DFT results

Q: What does rev-vdW-DF2 give for NbF3 surface species on a NbSi2(10-12) slab with silicon termination (remark: this method missed its lab check; the surface itself rearranges; some starts fell apart, so it may be short-lived)?
A: The binding energy to the surface (negative if bound) is -3.48 eV and the formation energy E_f with respect to solid niobium and gaseous HF and H2 is -3.84 eV.

Task: estimate the a collision-limit estimate on ωB97M(2)//PBE0-D3(BJ) result for the gas-phase reaction Al(SiH3)Cl2 → Al(SiH3)Cl + Cl (remark: not checked against measurements).
Answer: upper-limit estimate of log10(k_∞ / s⁻¹) at T = 200 °C -36.1, upper-limit estimate of log10(k_∞ / s⁻¹) at T = 300 °C -26.7 and upper-limit estimate of log10(k_∞ / s⁻¹) at T = 400 °C -20.2

Task: estimate the RPBE-D3//r2SCAN+rVV10 result for Si2H6 adsorbed on the clean AlN(10-10) surface (coverage 1.08 per nm², reacted: split into Si2H4 (on N) and 2 × H (on Al), 2 Si-H bonds opened) (remark: not checked against measurements; other products may be lower).
Answer: reaction energy for chemisorption from the gas, with reaction at the surface (negative = exothermic) -4.00 eV

Q: What does dielectric-dependent range-separated hybrid r2SCAN give for Si atom occupying the N lattice site of a freestanding h-BN single layer (remark: the conduction band edge is a weakly bound state; such values missed their lab check)?
A: The (+1/0) charge transition level below the CBM is 6.45 eV and the (0/-1) charge transition level below the CBM is 3.19 eV.